Calculated properties

DFT (r2SCAN) gives Ca3Mg3In8 [Immm] an unscreened plasma frequency of 3.91 eV, an rms Fermi velocity ⟨v_F²⟩^(1/2) of 6.94 ×10⁵ m/s, a product of resistivity and mean free path of 23.3 ×10⁻¹⁶ Ω m², a lowest free-carrier plasma energy of 3.33 eV, a maximum plasma frequency of 4.27 eV and a figure of merit ρλ along the optimal transport axis of 20.9 ×10⁻¹⁶ Ω m².